DFT results

Calculations on Ge2NiZr2 [C2/m] with SG4 yield a computed bandgap of 0.00 eV.
With MS-B86bl, we obtain for the (0001) Au2Sb2Sn surface [R-3m] (t_film = 8.0 Å) a computed bandgap of 0.00 eV.
Calculations on Co3Si4 [C2/m] with PBEsol yield a computed bandgap of 0.00 eV.
With PBEsol, we obtain for the (100) surface of CoNi2Au3Sn6 [C2/m] (6.3 Å film) a computed bandgap of 0.00 eV.
With LDA, we obtain for Al2AsIn2Sb3 [P3m1] a computed bandgap of 0.00 eV.
Calculations on BiIr4O12Y [C2/m] with r2SCAN+rVV10 yield a computed bandgap of 0.00 eV.
Calculations on Ta5Te2 [I4/mmm] with HSE12s yield a computed bandgap of 0.00 eV.
With BLYP, we obtain for the (110) NbRu5Ti4 surface [P4/mmm] (t_film = 6.5 Å) a computed bandgap of 0.00 eV.
Calculations on Na2RaS4Si [I-42m] with HSE06 yield a computed bandgap of 4.09 eV.
Calculations on In3Ga2As2Sb3 [C2] with HSE06 yield a computed bandgap of 0.44 eV.
Calculations on an ultrathin sheet of Pd2S3 [Pmmn] (2-layer stack) with HSE06+D3 yield a computed bandgap of 1.32 eV.
With r2SCAN+SOC, we obtain for the (111) CHf2Ru6 surface [Fm-3m] (t_film = 18.3 Å) a computed bandgap of 0.00 eV.